Calculated properties

r²SCAN gives Ce6PuCoSn2 in Fm-3m a tin 5p density of states at the Fermi energy per eV per tin atom of 0.10.

r²SCAN predicts that EuPdP in P63/mmc has a europium 5d density of states at the Fermi energy per eV per europium atom of 0.25, a europium 4f density of states at the Fermi energy per eV per europium atom of 2.62, a palladium 4d density of states at the Fermi energy per eV per palladium atom of 0.34 and a phosphorus 3p density of states at the Fermi energy per eV per phosphorus atom of 0.47.

r²SCAN gives Y₃Rh₄ in R-3, #148 an yttrium 4d density of states at the Fermi energy per eV per yttrium atom of 0.27 and a rhodium 4d density of states at the Fermi energy per eV per rhodium atom of 0.58.

r²SCAN gives Ti3MnRh2Ga3 in P-62m a titanium 3d density of states at the Fermi energy per eV per titanium atom of 0.63, a manganese 3d density of states at the Fermi energy per eV per manganese atom of 0.39, a rhodium 4d density of states at the Fermi energy per eV per rhodium atom of 0.50, a gallium 4s density of states at the Fermi energy per eV per gallium atom of 0.014 and a gallium 4p density of states at the Fermi energy per eV per gallium atom of 0.30.